[GGA-PBE] tetragonal YOCl (space group P4/nmm): static dielectric constant = 20.3
[GGA-PBEsol] cubic SrCl2: static dielectric constant = 7.8; vs expt.: static permittivity 9.19 (298 K)